formula	symmetry	theory	formation energy from the elements [eV/atom]
TiAlPbLaO₆	F4̄3m	DFT (r2SCAN)	-3.1